Calculated properties

1. HfCu2 (I4/mmm): DFT (r2SCAN) states at the Fermi level 0.47 per eV per atom
2. Ba4CaTa3O12 (Im-3m): DFT (r2SCAN) states at the Fermi level 0.27 per eV per atom
3. BaGa2Al2 (I4/mmm): DFT (r2SCAN) states at the Fermi level 0.25 per eV per atom
4. La3PSe2 (Immm): r2SCAN+rVV10 states at the Fermi level 0.43 per eV per atom
5. La4Pt3Si (Pmm2): DFT (r2SCAN) states at the Fermi level 0.65 per eV per atom
6. Fe3Co (Imma): DFT (r2SCAN) states at the Fermi level 0.34 per eV per atom
7. Ca3MgPd4 (P4/mmm): DFT (r2SCAN) states at the Fermi level 0.39 per eV per atom
8. Mg2Ni5GeB2 (P4/mbm): DFT (r2SCAN) states at the Fermi level 0.50 per eV per atom